Calculated properties

Q: What does HSE give for Zn2BeMnO4 [No. 121] (under uniaxial strain of -2.4% in the [110] direction, other dimensions fixed)?
A: The net spin moment is 0.62 Bohr magnetons per atom.

Q: What does AM05 give for AuNi2 [No. 139]?
A: The net spin moment is 0.35 Bohr magnetons per atom.

Task: estimate the GGA-PBEsol result for ordered NaVBr2.5Cl0.5 [No. 38] (remark: not the ground state; doubtful: two programs disagree under PBEsol).
Answer: net spin moment 0.60 Bohr magnetons per atom

Task: estimate the HSE06+D3 result for VSeBr [P21/m] (at 2 GPa).
Answer: net spin moment 0.67 Bohr magnetons per atom

Task: estimate the HLE17 result for MnFe2Al3 [P4/mmm].
Answer: net spin moment 1.16 Bohr magnetons per atom

Task: estimate the TM result for Cd2ZnFe9 [No. 65] (remark: doubtful: the run may have ended in a false, metastable or unconverged electronic or spin state).
Answer: net spin moment 1.73 Bohr magnetons per atom

Task: estimate the HSE result for Ni4ReSc [No. 216].
Answer: net spin moment 0.71 Bohr magnetons per atom

Q: What does r²SCAN give for MnZnP2O7 [C2]?
A: The net spin moment is 0.45 Bohr magnetons per atom.

Task: estimate the r²SCAN result for FeCaS2O8 [No. 12].
Answer: net spin moment 0.33 Bohr magnetons per atom

Task: estimate the GGA-PBEsol result for SrMn2P2 [Fmmm].
Answer: net spin moment 0.54 Bohr magnetons per atom

Q: What does r²SCAN give for Au5Cr [No. 65] ((001) biaxial strain, ε∥ = -2.25%, ε⊥ = 0)?
A: The net spin moment is 0.00 Bohr magnetons per atom.

Q: What does GGA-PBEsol give for SnNi4Dy [No. 65]?
A: The net spin moment is 0.80 Bohr magnetons per atom.

Q: What does r2SCAN+D3(BJ)-ATM give for TiYBr2Cl4 [No. 1]?
A: The net spin moment is 0.12 Bohr magnetons per atom.

Task: estimate the HSE result for NiPt2 [I4/mmm].
Answer: net spin moment 0.58 Bohr magnetons per atom

Q: What does AM05 give for VPbO2H [No. 123] (remark: not the ground state)?
A: The net spin moment is 0.18 Bohr magnetons per atom.

Q: What does rev-vdW-DF2+U give for Fe2ErSi2 [No. 139] ((001) biaxial strain, ε = -2%)?
A: The net spin moment is 0.79 Bohr magnetons per atom.

Q: What does MS-B86bl give for Cu3CrTe2Se2 [No. 35]?
A: The net spin moment is 0.13 Bohr magnetons per atom.

Q: What does HSE give for CoCsO2 [No. 129] (remark: not the ground state)?
A: The net spin moment is 1.00 Bohr magnetons per atom.

Task: estimate the LAK result for Ru2MoMn3 [No. 123] (remark: doubtful).
Answer: net spin moment 1.23 Bohr magnetons per atom

Q: What does DFT-LDA give for AuNi4 [No. 166] (at p = 8 GPa)?
A: The net spin moment is 0.44 Bohr magnetons per atom.

Task: estimate the HSEsol result for PdCuSr2Cl8 [No. 69] (remark: not the ground state).
Answer: net spin moment 0.08 Bohr magnetons per atom

Q: What does r2SCAN+D3(BJ) give for Ru3HfN4 [No. 221]?
A: The net spin moment is 0.37 Bohr magnetons per atom.

Experiment gives FeV (Pm-3m) a saturation moment per atom of 0.49 μB (CuZn type, 0 K, ordered state).
Q: What does r²SCAN give for CsCl-type FeV (remark: doubtful)?
A: The net spin moment is 0.42 Bohr magnetons per atom.

Q: What does optPBE-vdW give for Al2Rh3Fe [No. 123] (under uniaxial strain of +3% in the [100] direction, other dimensions fixed)?
A: The net spin moment is 0.68 Bohr magnetons per atom.